Simulation summary

Q: What does HSE06 give for C on Si's site with added H near the interface of SiO2 on 4H-SiC(11-20) (0.9 Å into the 4H-SiC from interface 1) (remark: one site in one model; not checked against measurements)?
A: The energy of the passivation reaction with atoms taken from or returned to H2 molecules, for a Fermi level in the middle of the 4H-SiC band gap (negative when exothermic) is -0.31 eV.